Computed values

crystal & space group & system & functional & remark & result \\
\hline
In-Ga-O in the amorphous phase (In:Ga at. ratio 1:5) & - & O atom (bonded to 3 Ga; 2.59 Å from the defect) at an O vacancy holding one H (charge -1; as H on metal; the missing O was bonded to 1 In and 2 Ga; nearest metals Ga at 1.7 Å, In at 1.9 Å, Ga at 2.1 Å, Ga at 3.1 Å and Ga at 3.6 Å) & DFT-r2SCAN & such values missed their lab check; a learned potential made the glass; metals trap two of the electrons, and in HSE06 such forms are almost never as stable as charge +1 & ¹⁷O quadrupole coupling constant (C_Q) 5.12 MHz; EFG asymmetry parameter η 0.51 \\
a-InGaZnO (In:Ga:Zn = 2:1:3) & - & O atom (neighbours Ga at 1.81 Å (which has 4 O), Zn at 2.03 Å (4 O), In at 2.07 Å (5 O)), defect-free, melt-quenched sample 7, broadened by 1 eV, energy scale aligned to the experimental peak of ZnO & LAK with a full core hole on r2SCAN geometries & not checked against measurements; a learned potential made the glass & absolute height of the 1st of 3 peaks in the oxygen K-edge absorption spectrum 0.64 Mb; oxygen K-edge photoabsorption cross section at peak 2 of 3 0.97 Mb; O K-edge XAS peak height (absolute cross section, 3rd of 3 peaks) 0.72 Mb \\
H_O (one H on an O site) in amorphous In-W-Zn oxide with In:W:Zn = 3:1:2 & - & mean value over the sites & HSE06 + transition-state theory with r2SCAN prefactors & a learned potential made the glass; not checked against measurements & log10(k/s⁻¹) of the lowest-barrier metal-to-metal H hop at 100 °C, q = +1 -4.9; log10(k/s⁻¹) of the lowest-barrier metal-to-metal H hop at 250 °C, q = +1 0.1; log10(k/s⁻¹) of the lowest-barrier metal-to-metal H hop at 400 °C, q = +1 2.9 \\
orthorhombic titanium disilicide & Fddd, No. 70 & Zn randomly substituted for Si, c = 2.9/100 per lattice site, or 4% relative to Si sites only & DFT-PBEsol & - & closest Zn···Zn contact 2.57 Å; shortest Zn–Ti distance 2.59 Å; shortest Zn–Si distance 2.52 Å; closest Ti···Ti contact 3.06 Å; shortest Ti–Si distance 2.48 Å; closest Si···Si contact 2.48 Å \\